First-principles data

[HSEsol] GeO [P4/nmm], at 1 GPa: theoretical VBM–CBM gap = 1.31 eV